Simulation summary

the aqueous equilibrium [Sr(H2O)9]²⁺ + C2H6O7P2²⁻ ⇌ [Sr(C2H6O7P2)(H2O)5] + 4 H2O (ligand, in any protonation state: 1-hydroxyethane-1,1-diphosphonate) was studied in ωB97M-V/SMD//B3LYP-D4 with 12 explicit outer waters (remark: this method missed its lab check; the method's mean absolute error on like measurements is 1.8 log units), where its log10 of the association constant at 25 °C equals 1.9 and its Δ_rG⦵(25 °C) equals -10.6 kJ mol⁻¹. the aqueous-phase complexation of [IrCl4(H2O)2]⁻ with Cl⁻ yielding [IrCl5(H2O)]²⁻ and H2O was studied in ωB97M-V/C-PCM//B3LYP-D4 with no outer waters (remark: the same calculation in ωB97M-V/SMD missed its lab check), where its log10 of the association constant at 25 °C equals 3.6.